Simulation summary

gaseous SnCpCl3, name: trichloro(cyclopentadienyl)tin; ωB97X-D3(BJ); largest Cl-Sn-Cp angle: 122 degrees